First-principles data

## ordered Sn0.125Si0.875 (#115), in the GeSi7 lattice
GFN1-xTB (tight binding) results
remark: doubtful: the gap is so narrow that the bands may be crossed or inverted
calculated lowest direct bandgap: 0.350 eV

## L11 PtCu (#166)
DFT (LDA) results
atomic volume: 13 Å3/atom